When LaAcCu2O6 (lanthanum actinium copper oxide) [R32, rhombohedral] is calculated with r²SCAN+U, the formation energy from the elements is -2.27 eV atom⁻¹.

Experimentally, InSb (zincblende, F-43m) has a formation enthalpy of -30.5 kJ/mol, or -0.158 eV/atom (300 K). We ran r²SCAN+rVV10 on InSb (indium antimonide) [P-3m1, trigonal] and found that its formation energy from the elements is -0.03 eV atom⁻¹.

When CoAsO4 [I4_1md, tetragonal] is calculated with r²SCAN+U, the formation energy from the elements is -1.30 eV atom⁻¹.

When Hf7S9 (hafnium sulfide) [Cm, monoclinic] is calculated with r²SCAN+rVV10, the formation energy from the elements is -1.77 eV atom⁻¹.

When FeNi2Cu intermetallic [P4/mmm, tetragonal] is calculated with r2SCAN, the formation energy from the elements is -0.02 eV atom⁻¹.

We ran PBEsol on In3B4 (indium boride) [P-3m1, trigonal] and found that its formation energy from the elements is 0.10 eV atom⁻¹.

We ran r2SCAN on Ag3B2 (silver boride) [P-1, triclinic] and found that its formation energy from the elements is 0.10 eV atom⁻¹.

We ran r2SCAN on YBiO4 [P21/c] and found that its formation energy from the elements is -2.17 eV atom⁻¹.

We ran r2SCAN on Ho3Ru3InGa8 intermetallic [Pm-3m, cubic] and found that its formation energy from the elements is -0.64 eV atom⁻¹.

When CoInSn2 intermetallic [Cmmm, orthorhombic] is calculated with r2SCAN, the formation energy from the elements is 0.05 eV atom⁻¹.

We ran r²SCAN+rVV10 on NiCuAuSe (nickel copper gold selenide) [Cmmm, orthorhombic] and found that its formation energy from the elements is 0.00 eV atom⁻¹.

When Au5Ge2As3 [Cm] is calculated with r²SCAN+rVV10, the formation energy from the elements is 0.15 eV atom⁻¹.

We ran HSE06 on Te15O32F24 [P1, triclinic] and found that its formation energy from the elements is -1.30 eV atom⁻¹.

We ran r2SCAN on Mo7B2 (molybdenum boride) [Cmmm, orthorhombic] and found that its formation energy from the elements is -0.21 eV atom⁻¹.

We ran r²SCAN+U on Mg3VO4 (magnesium vanadium oxide) [P4/mmm, tetragonal] and found that its formation energy from the elements is -2.81 eV atom⁻¹.

We ran r2SCAN on Hf3V7MnAl intermetallic [P3m1, trigonal] and found that its formation energy from the elements is -0.02 eV atom⁻¹.